First-principles data

* Mo1 Si6 W2 (C222), (001) biaxial strain, ε = -1%: DFT (PBEsol) longest distance from W to its first shell of neighbours 2.633 Å, strain normal to the (001) plane 0.656 %
* Hf1 O5 W1 (Pmn2$_1$), -0.5% [001] uniaxial strain: r2SCAN meta-GGA longest distance from W to its first shell of neighbours 2.167 Å, mean transverse strain 0.160 %
* Fe1 W1 (Cmmm), (001) biaxial strain, ε = -1.2%: DFT (PBEsol) longest distance from W to its first shell of neighbours 3.091 Å, strain normal to the (001) plane 1.097 %
* O5 Ti1 W1 (Pmn2$_1$): DFT (PBE) longest distance from W to its first shell of neighbours 2.144 Å
* Mo1 Ni2 W1 (Pmm2), (100) biaxial strain, ε = -0.8%: DFT (PBEsol) longest distance from W to its first shell of neighbours 2.705 Å, strain normal to the (100) plane 0.687 %
* Cl4 P4 W6 Y1 (P$\bar{1}$), -2.4% [010] uniaxial strain: DFT (PBE) longest distance from W to its first shell of neighbours 3.047 Å, mean transverse strain 0.378 %
* Nb2WMoSe8 (Pmm2), -0.75% uniaxial strain along [001]: r2SCAN+D3(BJ) longest distance from W to its first shell of neighbours 2.554 Å, mean transverse strain 0.148 %
* Se3 Te5 W4 (Pm), (001) biaxial strain, ε = +0.5%: r2SCAN+D3(BJ) longest distance from W to its first shell of neighbours 2.855 Å, strain normal to the (001) plane -0.373 %
* TiW2NbSi4 (Pmm2), -1% uniaxial strain along [010]: r2SCAN meta-GGA longest distance from W to its first shell of neighbours 3.133 Å, mean transverse strain 0.448 %
* Mo5 W2 (C2/m), at p = 7.5 GPa: r2SCAN meta-GGA longest distance from W to its first shell of neighbours 2.720 Å, change in volume -2.470 %
* W2As3 (C2/m), +1.6% uniaxial strain along [100]: DFT (PBE) longest distance from W to its first shell of neighbours 2.899 Å, mean transverse strain -0.504 %
* Mo2 Nb1 W2 (Fmm2): DFT (PBEsol) longest distance from W to its first shell of neighbours 3.212 Å